Calculated properties

Sn2ZrTiO6 (P4/mmm) by DFT (PBEsol) => V/N 13.0 Å³/atom
Ga2InNSb2 (P3m1) by revPBE => electronic DOS in a window of about ±0.2 eV centered on the Fermi energy 0.273 states/eV per atom
WSnS3Se (P3m1) by PBE+D3(BJ) => theoretical density 6.566 g/cm³, ⟨dNN⟩ 2.524 Å, lattice constant a 3.398 Å, c-axis length 12.08 Å, mean bond length between the Sn site and its 6 nearest neighbours 2.557 Å
Heusler LiPd2Ge (Fm-3m) by rev-vdW-DF2 => K0 121 GPa